Computed values

Task: estimate the HSE result for B on Al's site next to a vacancy of N in wurtzite AlN (P63mc) (charge 0, spin 1/2, about Cs symmetry, nucleus: Al with 3 N at 1.89 to 1.90 Å, 3.36 Å from the atom with the most spin).
Answer: ²⁷Al C_Q 8.68 MHz, asymmetry parameter η 0.11, Voronoi spin population of the atom 0.054 electrons, l = 0 projected spin population in the atom's PAW sphere 0.004 electrons, p contribution to the site's PAW-sphere spin magnetisation 0.008 electrons and integrated d spin density inside the atomic PAW sphere 0.004 electrons